{"formula": "gas-phase reaction RhH(CO)4 → RhH(CO)3 + CO", "xc": "ωB97M-V//PBE0-D3(BJ)", "remark": "not checked against measurements", "molar enthalpy of reaction at 298 K [kJ/mol]": 63.9}
{"formula": "gas-phase reaction SiH2(NMe2)2 → SiH3(NMe2) + MeN=CH2", "xc": "PBE0-D3(BJ)", "remark": "not checked against measurements", "reaction enthalpy change, ΔH_rxn (298 K) [kJ/mol]": 171.0, "reaction entropy at a temperature of 298 K and a pressure of 1 bar [J/(mol K)]": 175}
{"formula": "the gas-phase reaction WCl6 + NH3 → WCl5(NH2) + HCl", "xc": "ωB97M-V//PBE0-D3(BJ)", "remark": "not checked against measurements", "reaction enthalpy change, ΔH_rxn (298 K) [kJ/mol]": -5.6, "Gibbs energy change on reaction at 298 K and 1 bar [kJ/mol]": -10, "Gibbs energy change on reaction at 500 K and 1 bar [kJ/mol]": -13, "Gibbs energy change on reaction at 700 K and 1 bar [kJ/mol]": -17}
{"formula": "vapor-phase ligand metathesis of GaF3 with Al(C2H5)3 giving Ga(C2H5)F2 and Al(C2H5)2F", "xc": "PBE0-D3(BJ)//ωB97X-D3(BJ)", "remark": "not checked against measurements", "enthalpy change from reactants to products at 298 K [kJ/mol]": -144.7}